DFT results

With DFT-LDA, we obtain for wurtzite AlN doped with 8.33% La on the cation sites (film orientation (0001), +3% biaxial strain, Al44La4N48 simulation cell, one quasi-random structure) (remark: the same calculation in HSE06 missed its lab check) a calculated band gap (counting any defect levels) of 2.86 eV.